First-principles data

amorphous WO3 surface bearing 4.1 OH groups per square nanometer, a model of the native oxide on W metal, reaction O-H* + MoCl5 → O-MoCl4* + HCl at a full inhibitor layer of ethanol (bound by EtOH + OH* → C2H5O* + H2O; 3.4 per nm²), less one molecule per cell,, 1.46 nm² cell, gas at 10 Pa
functional: transition-state theory on r2SCAN+rVV10
remark: not checked against measurements; a lower path may exist; from a constrained structure, not a true saddle; one patch of a glass that a learned potential made; the products lie above the transition state; with estimated vibrations
log10 of the first-order pre-exponential factor for reaction of the adsorbed species in s⁻¹ at 400 °C: 13.6
log10 of the rate constant from the adsorbed state in s⁻¹ at 400 °C: 5.2

clean (100) surface of TiN, reaction [C4H9S]* + MoO2Br2 → Br* + [C4H9S]MoO2Br at a full inhibitor layer of butanethiol (bound by BuSH → C4H9S* + ½ H2; 5.6 per nm²), 1.78 nm² cell, gas at 10 Pa
functional: transition-state theory on r2SCAN+rVV10
remark: not checked against measurements; from a constrained structure, not a true saddle; the reference layer relaxed to a lower form; the top may be a constrained point on the way into the layer; with estimated vibrations
log10 of the first-order pre-exponential factor for reaction of the adsorbed species in s⁻¹ at 400 °C: 11.5
log10 of the rate constant from the adsorbed state in s⁻¹ at 400 °C: -2.6